Computed values

According to r2SCAN meta-GGA, LaMo2B6 (Immm) has an ε_2^inter(3 eV) of 10 and an ε_2^inter(5 eV) of 11.
At the r2SCAN meta-GGA level, HfMo4 (C2/m) shows an ε_2^inter(0.5 eV) of 101, an ε_2^inter(0.75 eV) of 58, an ε_2^inter(1 eV) of 47, an ε_2^inter(1.25 eV) of 44, an ε_2^inter(1.5 eV) of 34 and an ε_2^inter(2 eV) of 28.
According to r2SCAN meta-GGA, Sr4Mg3Ag (P4/mmm) has an ε_2^inter(0.5 eV) of 69, an ε_2^inter(0.75 eV) of 21, an ε_2^inter(1 eV) of 10, an ε_2^inter(1.25 eV) of 6.3, an ε_2^inter(1.5 eV) of 5.3 and an ε_2^inter(2 eV) of 11.
At the r2SCAN meta-GGA level, MgNi2Cu (I4/mmm) shows an ε_2^inter(0.5 eV) of 52, an ε_2^inter(0.75 eV) of 34, an ε_2^inter(1 eV) of 25, an ε_2^inter(1.25 eV) of 21, an ε_2^inter(1.5 eV) of 22 and an ε_2^inter(2 eV) of 15.
According to r2SCAN meta-GGA, SrPd2P (Pnma) has an ε_2^inter(0.5 eV) of 28, an ε_2^inter(0.75 eV) of 23, an ε_2^inter(1 eV) of 14, an ε_2^inter(1.25 eV) of 11, an ε_2^inter(1.5 eV) of 11 and an ε_2^inter(2 eV) of 14.
At the r2SCAN meta-GGA level, Ni4Cu3Ge (Pmma) shows an ε_2^inter(0.5 eV) of 77, an ε_2^inter(0.75 eV) of 56, an ε_2^inter(1 eV) of 40, an ε_2^inter(1.25 eV) of 33, an ε_2^inter(1.5 eV) of 27 and an ε_2^inter(2 eV) of 16.
According to r2SCAN meta-GGA, Sc3CBi (Pm-3m) has an ε_2^inter(3 eV) of 8.8 and an ε_2^inter(5 eV) of 9.0.
At the r2SCAN meta-GGA level, La8RuAl2 (C2/m) shows an ε_2^inter(3 eV) of 13 and an ε_2^inter(5 eV) of 5.8.
At the r2SCAN meta-GGA level, Ag2RuO4 (C2/m) shows an ε_2^inter(3 eV) of 5.5 and an ε_2^inter(5 eV) of 5.6.
At the r2SCAN meta-GGA level, SrMgPt4 (F-43m) shows an ε_2^inter(3 eV) of 9.9 and an ε_2^inter(5 eV) of 5.3.
At the r2SCAN meta-GGA level, NiTi6N4 (Cmcm) shows an ε_2^inter(3 eV) of 11 and an ε_2^inter(5 eV) of 8.3.
According to r2SCAN meta-GGA, LaRu2Zn2B (P4/mmm) has an ε_2^inter(3 eV) of 14 and an ε_2^inter(5 eV) of 5.6.
According to r2SCAN meta-GGA, Dy3SnC (Pm-3m) has an ε_2^inter(0.5 eV) of 0.04, an ε_2^inter(0.75 eV) of 2.0, an ε_2^inter(1 eV) of 8.5, an ε_2^inter(1.25 eV) of 17, an ε_2^inter(1.5 eV) of 18 and an ε_2^inter(2 eV) of 19.
According to r2SCAN meta-GGA, Co2RuZnN (P4/mmm) has an ε_2^inter(0.5 eV) of 36, an ε_2^inter(0.75 eV) of 46, an ε_2^inter(1 eV) of 43, an ε_2^inter(1.25 eV) of 39, an ε_2^inter(1.5 eV) of 37 and an ε_2^inter(2 eV) of 21.
At the r2SCAN meta-GGA level, NbRhPtCu (I-4m2) shows an ε_2^inter(0.5 eV) of 2.9, an ε_2^inter(0.75 eV) of 9.3, an ε_2^inter(1 eV) of 22, an ε_2^inter(1.25 eV) of 30, an ε_2^inter(1.5 eV) of 31 and an ε_2^inter(2 eV) of 28.
According to r2SCAN meta-GGA, BaZn3P3 (Pm-3n) has an ε_2^inter(0.5 eV) of 15, an ε_2^inter(0.75 eV) of 9.5, an ε_2^inter(1 eV) of 11, an ε_2^inter(1.25 eV) of 3.7, an ε_2^inter(1.5 eV) of 1.7 and an ε_2^inter(2 eV) of 1.5.